Simulation summary

Q: What does r²SCAN give for an O atom (neighbours Ga at 1.86 Å (which has 3 O), Zn at 1.93 Å (4 O), In at 2.15 Å (5 O); 2.1 Å from the defect) at an O vacancy (charge 0; the missing O was bonded to 3 Ga; nearest metals Ga at 1.7 Å, Ga at 1.9 Å, Ga at 2.4 Å, Ga at 2.8 Å and Zn at 3.3 Å) in amorphous InGaZnO₄ cooled from the melt at 3 K/ps (remark: such values missed their lab check; a learned potential made the glass)?
A: The ¹⁷O C_Q is 5.04 MHz and the EFG tensor asymmetry is 0.28.